{"formula": "NiMnO2(OH)", "sg": "#36", "xc": "PBEsol+DMFT at 600 K, paramagnetic", "maximum instantaneous local moment along a single axis (DMFT) [μB]": 3.99, "largest long-lived local moment along one axis in paramagnetic DMFT [μB]": 3.9, "paramagnetic bandgap Eg calculated with DMFT [eV]": 2.5}